crystal  symmetry  system  theory  result
CuW2Ta  Fm-3m  -  PBEsol+SOC  average DOS within approximately ±0.2 eV of the Fermi level 0.941 states/eV per atom
CsF  Fm-3m  in the unit cell of TlF  DFT (LDA)  electron band mass 0.48 m_e
PtBr2  Pa-3  -  DFT (r2SCAN)  mean atomic volume 23 Å³ per atom
PrKS2  R-3m  -0.8% biaxial strain parallel to (0001)  vdW-DF2  spin polarization ratio near the Fermi energy 100 %; largest atomic spin magnetic moment 1.925 Bohr magnetons